Computed values

| Compound | Symmetry | System | Method | Result |
|---|---|---|---|---|
| ordered Hf2Se0.5S0.5 | No. 187 | N_{S}, sublattice concentration 1/4 | r2SCAN+SOC | density of states within about 0.4 eV of the Fermi level 0.351 states/eV per atom |
| Pd5AgP | No. 123 | Pt_{Ag}, sublattice concentration 1/4 | HSEsol | density of states within about 0.4 eV of the Fermi level 0.372 states/eV per atom |
| MnFe5Co6 | No. 71 | neutral Mn_{Co} (next to 6 Fe and 2 Mn), simulation box of 24 atoms | r2SCAN+rVV10 | density of states within about 0.4 eV of the Fermi level 0.340 states/eV per atom; spin polarisation near the Fermi level -18.11 %; net spin moment of the cell 58.12 μB; largest spin moment on one atom 3.408 μB |
| Ti5Ge3 | P63/mcm | Lu substituting for Ti (15-fold site), 1 in 20 | r2SCAN | density of states within about 0.4 eV of the Fermi level 0.662 states/eV per atom |